{"formula": "SrYPd₄In₂", "sg": "P6̄m2", "xc": "r2SCAN", "distance between the nearest palladium and indium atoms [Å]": 2.73, "distance between the nearest yttrium and palladium atoms [Å]": 2.86, "distance between the nearest strontium and palladium atoms [Å]": 3.26}